First-principles data

According to r2SCAN+rVV10, InMe3 adsorbed on bare tetragonal W2N(001), of the β-Mo2N type (coverage 0.68 per nm², reacted: split into InCH3 (on W) and 2 × CH3 (on W), 2 In-C bonds opened) (remark: the surface is metastable, as it has a lower form) has a net Bader charge on the adsorbate's original atoms of -0.95 e and an adsorption-induced work function change of 0.23 eV.